First-principles data

MnRhP (Pnma), (001) surface, 7.0 Å film / PET-OMat-S (machine-learned potential) / γ_surf 1.48 J/m2
Ga2V2O7 (C2/m), (010) surface, 12.8 Å film / MGGAC / net magnetic moment μ 0.18 μB per atom
alpha-stannous oxide (P4/nmm, #129), Lu dopant on a Sn site, substitution level 1/16 / DFT (r2SCAN) (remark: doubtful: it includes the strain energy of another functional's geometry) / energy of substitution -3.18 eV
Sc6Sn2O (Fm-3m, #225), (111) slab, t_film = 5.1 Å / DFT (r2SCAN) / mean distance to the closest neighbouring atom 2.439 Å / geometric slab thickness excluding atomic radii 2.717 Å / minimum distance between any two atoms 2.231 Å
HfTiRh2Si2 (Pmn21, #31) / DFT (r2SCAN) / volume 15.0 A^3/atom
Cu2HgSiSeTe3 (Cm, #8), Cd dopant on a Hg site, substitution level 1/4 / DFT (r2SCAN) / computed HOMO-LUMO energy gap ΔEHL 0.198 eV
LaIr3Ni2 (P6/mmm), Fe substituting for Ni, 1 in 12 / DFT (r2SCAN) / a-axis length 5.292 Å / unit-cell edge length c 4.028 Å / average distance from the dopant site to its 6 nearest neighbors 2.535 Å / relative variation of the volume per atom 0.492 %
NbNi2 (Cmcm) / HSEsol / D(E) averaged from about 0.2 eV below to about 0.2 eV above EF 0.366 states/eV per atom
Nb3Zn (Pm-3n, #223), neutral Zn-site vacancy, supercell size: 32 atoms, chemical potential limit: Nb-rich / DFT (r2SCAN) / energy of formation 3.06 eV
Bi5SbSe3Te6, two-dimensional (2D) nanosheet / HISS+SOC (remark: doubtful) / EA 5.32 eV
Y8Sb3PTe4 (R-3m, #166), neutral antisite Sb on the Y sublattice (next to 3 Sb and 3 Te), 32 atoms/cell / DFT (LDA) / D(E) averaged from about 0.4 eV below to about 0.4 eV above EF 0.407 states/eV per atom
VCuAl, (001) slab, thickness ≈ 8 Å / DFT-PBEsol / a-axis length 3.057 Å / mean distance to the closest neighbouring atom 2.459 Å / z_max − z_min of the atomic positions 6.776 Å